Simulation summary

Calculations on a free-standing 4-cation-layer (0001) slab of hexagonal P-3m1 La2O3 (F-substituted ending, 3 times 2 F in place of one O, per face per 53 Å² cell, 2×2, hkl relative to a 3.9 Å × 3.9 Å × 6.1 Å cell) with r2SCAN+rVV10 (remark: not checked against measurements; the film left that phase as it relaxed, and what it became depends on the search; the phase may yet survive in DFT) yield a mean bond length of F bound to 3 cations (at the surface) of 2.57 Å, a mean Bader charge of F bound to 3 cations (at the surface) of -0.83 e, a mean bond length of O bound to 3 cations (at the surface) of 2.31 Å, a mean Bader charge of O bound to 3 cations (at the surface) of -1.31 e, a mean bond length of O bound to 4 cations (at the surface) of 2.39 Å and a mean Bader charge of O bound to 4 cations (at the surface) of -1.34 e.